CoAg in R-3m, moments aligned ferromagnetically
functional: DFT-LDA
density of states within about 0.4 eV of the Fermi level: 1.208 states/eV per atom
spin polarisation near the Fermi level: -73.80 %
largest spin moment on one atom: 1.683 μB

LaO2 in Fm-3m
functional: r2SCAN meta-GGA
density of states within about 0.2 eV of the Fermi level: 1.902 states/eV per atom
mean Fermi velocity: 1.621 10⁵ m/s

Mn2Co3Si in P6_3/mmc
functional: optB86b-vdW
density of states within about 0.4 eV of the Fermi level: 1.150 states/eV per atom
spin polarisation near the Fermi level: -40.17 %
largest spin moment on one atom: 3.272 μB

ZrW2MoSe3S5 in Pm, [100] axis strained uniaxially by -0.5%
functional: GFN1-xTB (tight binding)
remark: doubtful: it relaxed to a cell whose proportions differ from the given one's by over 8%
density of states within about 0.4 eV of the Fermi level: 0.287 states/eV per atom
energy relative to the unstrained cell: 0.198 meV/atom
uniaxial stress, positive in tension: -0.580 GPa